Calculated properties

BaCuTe2 (No. 129)
functional: PBEsol
D(E) averaged from about 0.2 eV below to about 0.2 eV above E_F: 0.215 states/eV per atom
arithmetic mean of the Voigt and Reuss shear moduli: 16.43 GPa
Young's modulus E in the Hill approximation: 43.47 GPa
elastic stiffness c11: 64.03 GPa
elastic stiffness c12: 46.74 GPa
elastic stiffness c13: 20.34 GPa

Pd8TeSe (C2)
functional: HSE06
D(E) averaged from about 0.2 eV below to about 0.2 eV above E_F: 0.481 states/eV per atom

Ti2GaN (No. 166)
functional: N12
D(E) averaged from about 0.2 eV below to about 0.2 eV above E_F: 0.462 states/eV per atom
mean Fermi speed: 2.943 10⁵ m/s

ScCdGa (P-6m2), on the lattice of ScAgGa
functional: r2SCAN
D(E) averaged from about 0.2 eV below to about 0.2 eV above E_F: 0.593 states/eV per atom
mean Fermi speed: 5.047 10⁵ m/s

Ti5TaSiC3 (No. 156)
functional: revTPSS
D(E) averaged from about 0.2 eV below to about 0.2 eV above E_F: 0.674 states/eV per atom

Ag2In2GaSn3 (C222), +1% biaxial strain in the (100) plane
functional: v2-sregTM
remark: doubtful
D(E) averaged from about 0.2 eV below to about 0.2 eV above E_F: 0.345 states/eV per atom

FeS (P-6m2), at 6 GPa
functional: HSE06
remark: not the ground state
D(E) averaged from about 0.2 eV below to about 0.2 eV above E_F: 0.235 states/eV per atom
spin polarization near the Fermi level: 10.35 %
maximum atom-resolved spin moment: 3.432 μB
expt.: FeS (hexagonal) at ambient pressure: ordered moment 4 μB (for Fe, neutron diffraction)

S (I4/mmm), at 2 GPa
functional: LDA
D(E) averaged from about 0.2 eV below to about 0.2 eV above E_F: 0.311 states/eV per atom
mean Fermi speed: 9.153 10⁵ m/s

Nb7Ru (No. 229)
functional: r2SCAN
D(E) averaged from about 0.2 eV below to about 0.2 eV above E_F: 1.071 states/eV per atom

Rh3Zn2Bi (P-3m1)
functional: PBEsol
D(E) averaged from about 0.2 eV below to about 0.2 eV above E_F: 0.513 states/eV per atom

Y2CoPdC (P4/mmm), -1% biaxial strain in the (001) plane
functional: BEEF-vdW
D(E) averaged from about 0.2 eV below to about 0.2 eV above E_F: 0.507 states/eV per atom
strain energy E_s: 2.970 meV per atom
average in-plane stress (tensile positive): -2.603 GPa

L10 AuCu, uniaxial [110] strain of +1.6%, laterally clamped
functional: HSEsol
D(E) averaged from about 0.2 eV below to about 0.2 eV above E_F: 0.246 states/eV per atom

GaSe (No. 216)
functional: HSE06
D(E) averaged from about 0.2 eV below to about 0.2 eV above E_F: 0.646 states/eV per atom
mean Fermi speed: 4.679 10⁵ m/s

PtAgRu6 (P2/m)
functional: r2SCAN
D(E) averaged from about 0.2 eV below to about 0.2 eV above E_F: 0.898 states/eV per atom
arithmetic mean of the Voigt and Reuss shear moduli: 143.9 GPa
Young's modulus E in the Hill approximation: 367.1 GPa
Hill-averaged Poisson ratio: 0.275
longitudinal wave velocity of the polycrystalline aggregate: 5.902 km/s
speed of sound (shear waves, polycrystal): 3.288 km/s

Pt3Sn (No. 59)
functional: BLYP
D(E) averaged from about 0.2 eV below to about 0.2 eV above E_F: 0.424 states/eV per atom

Ti2Fe2Ir2SnAl (No. 115), uniaxial [110] strain of -3%, laterally clamped
functional: HISS
D(E) averaged from about 0.2 eV below to about 0.2 eV above E_F: 0.099 states/eV per atom
spin polarization near the Fermi level: 98.74 %

Y2AuMg (No. 225), (111) biaxial strain, ε = +2%
functional: SCAN
D(E) averaged from about 0.2 eV below to about 0.2 eV above E_F: 0.687 states/eV per atom
mean Fermi speed: 4.182 10⁵ m/s

GdCuSi (No. 194), biaxially strained by -4.5% in the (10-10) plane, cell otherwise fixed
functional: PBEsol
D(E) averaged from about 0.2 eV below to about 0.2 eV above E_F: 0.341 states/eV per atom
spin polarization near the Fermi level: 47.78 %
maximum atom-resolved spin moment: 6.815 μB
strain energy E_s: 61.37 meV per atom
average in-plane stress (tensile positive): -12.89 GPa

Sc5Ni (C2/m), at 4 GPa
functional: PBEsol
D(E) averaged from about 0.2 eV below to about 0.2 eV above E_F: 1.228 states/eV per atom

ZrFe2In5 (I4/mmm)
functional: r2SCAN
D(E) averaged from about 0.2 eV below to about 0.2 eV above E_F: 0.503 states/eV per atom
spin polarization near the Fermi level: -52.51 %
maximum atom-resolved spin moment: 2.633 μB

Ti2MoNi (No. 225)
functional: PBEsol
D(E) averaged from about 0.2 eV below to about 0.2 eV above E_F: 0.533 states/eV per atom
mean Fermi speed: 3.451 10⁵ m/s

Zr3NbCN3 (No. 38)
functional: PBEsol
D(E) averaged from about 0.2 eV below to about 0.2 eV above E_F: 0.320 states/eV per atom
arithmetic mean of the Voigt and Reuss shear moduli: 170.7 GPa
Young's modulus E in the Hill approximation: 423.9 GPa
Hill-averaged Poisson ratio: 0.241
longitudinal wave velocity of the polycrystalline aggregate: 8.180 km/s
speed of sound (shear waves, polycrystal): 4.777 km/s

Na2TiFCl4 (No. 123)
functional: BEEF-vdW
D(E) averaged from about 0.2 eV below to about 0.2 eV above E_F: 0.400 states/eV per atom
spin polarization near the Fermi level: 100 %
maximum atom-resolved spin moment: 0.874 μB

RuNi3Cu4 (No. 35)
functional: HISS
D(E) averaged from about 0.2 eV below to about 0.2 eV above E_F: 0.249 states/eV per atom
spin polarization near the Fermi level: -17.44 %
maximum atom-resolved spin moment: 2.034 μB